First-principles data

PBE0-D3(BJ)/SMD//B3LYP-D4 predicts that the aqueous cleavage of the Sn-O bond of Sn(OH)3-OZn(OH)(H2O)2 (a cluster model of an oxide of In, Ga, Zn or Sn, such as IGZO or ITO) by HF (3 additional explicit waters, etchant concentration 1 mol/L, via initial coordination of the entering group to the metal) (remark: this method missed its lab check; includes the metal's uptake of water; the metal may hold too few waters; forms with a further bridge, which can be much lower, were left out) has a relative Gibbs energy of the pre-reactive complex (25 °C, separated reactants as zero) of -98.5 kJ mol⁻¹, a G_rel of the 1st TS (forming Sn–F bond, 25 °C, zero at separated reactants) of -60.8 kJ mol⁻¹, a relative Gibbs energy of intermediate 1 (bond intact, new group other than H2O on the metal center, 25 °C, separated reactants = 0) of -120.0 kJ mol⁻¹, a TS2 free energy vs. free reactants (2 H transfers, 25 °C) of -72.4 kJ mol⁻¹, a Gibbs free energy of the second intermediate (bond intact, new non-water ligand on the metal) relative to the separated reactants at 25 °C of -74.5 kJ mol⁻¹ and a free energy of the third transition state (Sn-O bond breaking) with respect to the isolated reactants at 25 °C of -70.0 kJ mol⁻¹.
ωB97M-V/SMD//B3LYP-D4 gives the aqueous cleavage of the Si-N bond of Si(NHSiH3)2(OH)-NHSiH3 (a cluster model of silicon nitride) by water (helped by NH4⁺) (3 additional explicit H₂O, etchant at 1 mol L⁻¹, associative reaction path) (remark: this method missed its lab check) a relative Gibbs energy of the pre-reactive complex (25 °C, separated reactants as zero) of 24.5 kJ mol⁻¹, a G_rel of the Si–O bond-forming, H-transfer transition state TS1 (25 °C, zero at separated reactants) of 84.9 kJ mol⁻¹, a relative Gibbs energy of intermediate 1 (adduct, 25 °C, separated reactants = 0) of 38.8 kJ mol⁻¹, a ΔG of the second intermediate vs. separated reactants (adduct, 25 °C) of 36.6 kJ mol⁻¹ and a product-complex free energy at 25 °C, referenced to the free reactants of -7.2 kJ mol⁻¹.
r2SCAN-D4/SMD//B3LYP-D4 gives GeH₂(OH)–TeGeH₃ + H₃O⁺(aq) (Ge–Te acid hydrolysis, GeTe cluster model) (1 M etchant, +3 explicit H2O, direct reaction, no adduct formed) (remark: this method missed its lab check; probably too high, as the hydronium must stay beside the bond) a relative Gibbs energy of the pre-reactive complex (25 °C, separated reactants as zero) of 19.6 kJ mol⁻¹, a Gibbs energy of the first transition state relative to the separated reactants (3 H transfers, 25 °C) of 91.0 kJ/mol, an intermediate Gibbs free energy w.r.t. reactants at infinite separation (unbroken bond, 25 °C) of 90.6 kJ mol⁻¹, a Gibbs energy of the second transition state relative to the separated reactants (Ge-O forms and Ge-Te breaks, 25 °C) of 98.2 kJ/mol and a product-complex free energy at 25 °C, referenced to the free reactants of 54.5 kJ mol⁻¹.
ωB97M-V/C-PCM//B3LYP-D4 predicts that the aqueous cleavage of the Hf-O bond of Hf(OH)3-OY(OH)2(H2O) (a cluster model of doped or mixed HfO2) by HCl (extra explicit H2O: 3, etchant: 1 mol/L, preassociated, pathway: metal binds incoming ligand first) (remark: this method missed its lab check; includes the metal's uptake of water; the metal may hold too few waters; forms with a further bridge, which can be much lower, were left out) has a relative Gibbs energy of the pre-reactive complex (25 °C, separated reactants as zero) of -196.1 kJ mol⁻¹, a G_rel of the 1st TS (forming Hf–Cl bond, 25 °C, zero at separated reactants) of -182.9 kJ mol⁻¹, a relative Gibbs energy ΔG of the intermediate (bond uncleaved, incoming non-water group bound to the metal, 25 °C, separated reactants as zero) of -206.7 kJ mol⁻¹, a ΔG of TS2 vs. separated reactants (Hf–O cleavage, 25 °C) of -119.1 kJ mol⁻¹ and a product-complex free energy at 25 °C, referenced to the free reactants of -123.3 kJ mol⁻¹.